{"compound": "Mg2ZnAl9", "space_group": "P4/mmm", "method": "r2SCAN meta-GGA", "zinc 3d density of states at the Fermi energy per eV per zinc atom": 0.020, "aluminum 3p density of states at the Fermi energy per eV per aluminum atom": 0.29}
{"compound": "B₂VZr", "space_group": "Amm2, no. 38", "method": "r2SCAN meta-GGA", "zirconium 4d density of states at the Fermi energy per eV per zirconium atom": 0.44, "vanadium 3d density of states at the Fermi energy per eV per vanadium atom": 0.75, "boron 2p density of states at the Fermi energy per eV per boron atom": 0.055}
{"compound": "BGe₂Ru₃Sc₃", "space_group": "P6̄2m, no. 189", "method": "r2SCAN meta-GGA", "scandium 3d density of states at the Fermi energy per eV per scandium atom": 0.24, "ruthenium 4d density of states at the Fermi energy per eV per ruthenium atom": 0.36, "germanium 4s density of states at the Fermi energy per eV per germanium atom": 0.007, "germanium 4p density of states at the Fermi energy per eV per germanium atom": 0.30, "boron 2p density of states at the Fermi energy per eV per boron atom": 0.057}
{"compound": "Te₆Y₅", "space_group": "C2/m, no. 12", "method": "r2SCAN+rVV10", "yttrium 4d density of states at the Fermi energy per eV per yttrium atom": 0.81, "tellurium 5s density of states at the Fermi energy per eV per tellurium atom": 0.004, "tellurium 5p density of states at the Fermi energy per eV per tellurium atom": 0.082}
{"compound": "AsPt₂Te", "space_group": "P6̄m2, no. 187", "method": "r2SCAN meta-GGA", "platinum 5d density of states at the Fermi energy per eV per platinum atom": 0.52, "arsenic 4s density of states at the Fermi energy per eV per arsenic atom": 0.11, "arsenic 4p density of states at the Fermi energy per eV per arsenic atom": 0.43, "tellurium 5s density of states at the Fermi energy per eV per tellurium atom": 0.054, "tellurium 5p density of states at the Fermi energy per eV per tellurium atom": 0.63}
{"compound": "As₂Co₂Y", "space_group": "I4/mmm, no. 139", "method": "r2SCAN meta-GGA", "yttrium 4d density of states at the Fermi energy per eV per yttrium atom": 0.31, "cobalt 3d density of states at the Fermi energy per eV per cobalt atom": 0.44, "arsenic 4s density of states at the Fermi energy per eV per arsenic atom": 0.018, "arsenic 4p density of states at the Fermi energy per eV per arsenic atom": 0.14}
{"compound": "Ba₄NTe₂", "space_group": "I4/mmm, no. 139", "method": "r2SCAN+rVV10", "barium 5d density of states at the Fermi energy per eV per barium atom": 0.73, "nitrogen 2p density of states at the Fermi energy per eV per nitrogen atom": 0.039, "tellurium 5s density of states at the Fermi energy per eV per tellurium atom": 0.018, "tellurium 5p density of states at the Fermi energy per eV per tellurium atom": 0.062}
{"compound": "CLa₄Se₃", "space_group": "P2/c, no. 13", "method": "r2SCAN+rVV10", "lanthanum 5d density of states at the Fermi energy per eV per lanthanum atom": 0.63, "lanthanum 4f density of states at the Fermi energy per eV per lanthanum atom": 0.094, "carbon 2p density of states at the Fermi energy per eV per carbon atom": 0.096, "selenium 4p density of states at the Fermi energy per eV per selenium atom": 0.057}